{"formula": "O_i near the a-HfO₂/a-In₂O₃ interface", "case": "at a depth of 6.8 Å in amorphous In₂O₃ from interface 1, bonded to 1 In + 2 O for q = +2 and to 4 In for q = -2", "xc": "HISS", "remark": "one site in one model; shallow levels aren't counted; includes a wider rearrangement of the stack; the defect moves or rebonds away from this site; its depth differs with its charge", "stable defect charge at EF − EV = 0, with EV that of a-In₂O₃ [e]": 2, "q at EF = E_CBM of amorphous In₂O₃ [e]": -2}